## GdNiB4 in Cmmm
r2SCAN results
shear modulus G: 149 GPa
modulus of elasticity: 356 GPa

## Ca2TiReO6 in P21/c
r2SCAN results
mean atomic volume: 11.4 Å³ per atom

## LaAuGa in I41md
r2SCAN results
formation energy from the elements: -0.83 eV per atom

## In2ZrF6 in P-3m1
PBE results
computed minimum direct band gap: 3.15 eV

## Sc2Pt2Sn in P3m1
r2SCAN results
mass density: 9.95 g/cm^3
decomposition energy (negative if stable): 13 meV per atom
E_coh per atom: 5.71 eV per atom
D(EF): 0.17 per eV per atom

## KAgS in Fddd
r2SCAN+rVV10 results
B0: 32 GPa

## Ca3Pt4Al4 in I-43m
r2SCAN results
net magnetic moment μ: 0.00 μ_B/atom

## LiAsN2 in Pna21
r2SCAN results
net magnetic moment μ: 0.00 μ_B/atom

## ZnIn2Te2Se2 in C2
r2SCAN results
formation energy from the elements: -0.61 eV per atom

## Ni7In2Si8O26 in P-1
r2SCAN+U results
remark: the magnetic order is undecided
largest site-resolved magnetic moment: 1.72 μB
μ0M: 0.37 T

## BiHfTaO6 in Pna21
r2SCAN results
formation energy from the elements: -2.85 eV per atom

## TbMnWO6 in Pna21
r2SCAN+U results
mass density: 7.83 g/cm^3
decomposition energy (negative if stable): 2 meV per atom